According to RPBE//rev-vdW-DF2, the reaction Ru(dmbd)(CO)3* → Ru(CH3C(CH)C(CH2)CH3)(CO)3* + H* on Ru(0001) precovered with 7.5 H per nm² (1.59 nm² cell, dmbd: 2,3-dimethylbutadiene) (remark: a ligand is bound by another atom than usual; DFT didn't follow the whole path) has an activation barrier from the adsorbed reactant of 0.76 eV.